| compound | functional | remark | reaction energy (each species adsorbed separately) [eV] |
|---|---|---|---|
| CHNH2(ads) → CNH2(ads) + H(ads) on the Ru(10-11) surface | RPBE//rev-vdW-DF2 | not checked against measurements | -0.56 |
| the reaction N2H4* → 2 NH2* on Mo(110) | RPBE//rev-vdW-DF2 | not checked against measurements | -2.57 |